Simulation summary

Calculations on the reaction 1/2 O2(g) → O(surface) on Ge(111) surface with each top-layer Ge bonded to one H, after 14.4 O/nm² are adsorbed (surface area of 1.25 nm² per cell) with RPBE//r2SCAN+rVV10 (remark: r2SCAN+rVV10 missed its lab check on metals; a rebuilt layer, which a real surface needn't reach) yield a mean reaction energy (from zero up to this coverage) of -2.13 eV and a mean reaction energy (from 7.2 per nm² up to this coverage) of -1.96 eV.
Calculations on the reaction NH3(g) → N(surface) + 3/2 H2(g) on initially bare Al(100), after adsorbing 6.3 N per nm² (1.27 nm² cell) with RPBE//r2SCAN+rVV10 (remark: r2SCAN+rVV10 missed its lab check; a rebuilt layer, which a real surface needn't reach) yield a mean reaction energy (from zero up to this coverage) of -0.53 eV.